revPBE gives RuIrW₂O₁₀ (space group Cm, no. 8) (remark: doubtful: it includes the strain energy of another functional's geometry) an energy of mixing ΔE_mix (reference states: IrWO₅ and RuWO₅, both in space group Amm2) of -13.42 meV atom⁻¹.